At the HSE06-D3(BJ)//r2SCAN+rVV10 level, the reaction AlI* + 2 F* → Al vacancy + AlF2I(g) at a top Al atom (originally bonded to 5 F) on α-AlF3(11-20) (1.39 nm² cell) (remark: not checked against measurements) shows an etch product desorption energy of 3.94 eV.